Simulation summary

crystal & symmetry & functional & result \\
\hline
Na6I5Br & C2/m & r2SCAN+rVV10 & mean Bader charge (Na) 0.87 e; mean Bader charge (I) -0.86 e; mean Bader charge (Br) -0.90 e \\
LiY2Si2 & P4/mbm & r2SCAN & mean Bader charge (Li) 0.85 e; mean Bader charge (Y) 1.47 e; mean Bader charge (Si) -1.89 e \\
Sr4Sn2Se9 & Pbam & r2SCAN+rVV10 & mean Bader charge (Sr) 1.52 e; mean Bader charge (Sn) 1.30 e; mean Bader charge (Se) -0.96 e \\
CsLaCuO3 & C2/m & r2SCAN+U & mean Bader charge (Cs) 0.81 e; mean Bader charge (La) 2.09 e; mean Bader charge (Cu) 0.98 e; mean Bader charge (O) -1.29 e \\
Ni5Zn2Al & I4/mmm & r2SCAN & mean Bader charge (Ni) -0.48 e; mean Bader charge (Zn) 0.23 e; mean Bader charge (Al) 1.97 e \\
MgRh6GeAs3 & P-6m2 & r2SCAN & mean Bader charge (Mg) 1.65 e; mean Bader charge (Rh) -0.29 e; mean Bader charge (Ge) 0.42 e; mean Bader charge (As) -0.10 e \\
K3Sc2USe6 & C2/m & r2SCAN+rVV10 & mean Bader charge (K) 0.79 e; mean Bader charge (Sc) 1.81 e; mean Bader charge (U) 1.86 e; mean Bader charge (Se) -1.31 e \\
Y4NiAl & F-43m & r2SCAN & mean Bader charge (Y) 1.10 e; mean Bader charge (Ni) -2.47 e; mean Bader charge (Al) -1.63 e \\
Fe5Ni & Cmmm & r2SCAN & mean Bader charge (Fe) 0.08 e; mean Bader charge (Ni) -0.42 e \\
TiMo2AlC2 & P63/mmc & r2SCAN & mean Bader charge (Ti) 1.75 e; mean Bader charge (Mo) 0.48 e; mean Bader charge (Al) 0.50 e; mean Bader charge (C) -1.60 e \\
Hg3BeTe4 & P-43m & r2SCAN+rVV10 & mean Bader charge (Hg) 0.17 e; mean Bader charge (Be) 1.54 e; mean Bader charge (Te) -0.51 e \\
YAgZn4 & P6/mmm & r2SCAN & mean Bader charge (Y) 1.66 e; mean Bader charge (Ag) -0.42 e; mean Bader charge (Zn) -0.31 e \\
K2MoBr5Cl & C2 & r2SCAN+U+rVV10 & mean Bader charge (K) 0.88 e; mean Bader charge (Mo) 1.78 e; mean Bader charge (Br) -0.58 e; mean Bader charge (Cl) -0.62 e \\
LaBi2O4Se & P4/mmm & r2SCAN & mean Bader charge (La) 2.18 e; mean Bader charge (Bi) 1.82 e; mean Bader charge (O) -1.28 e; mean Bader charge (Se) -0.69 e \\
Tl2CeAcS4 & P2/m & r2SCAN+rVV10 & mean Bader charge (Tl) 0.59 e; mean Bader charge (Ce) 1.88 e; mean Bader charge (Ac) 2.05 e; mean Bader charge (S) -1.28 e \\
CsPdGaF6 & P312 & r2SCAN & mean Bader charge (Cs) 0.96 e; mean Bader charge (Pd) 1.31 e; mean Bader charge (Ga) 2.18 e; mean Bader charge (F) -0.74 e \\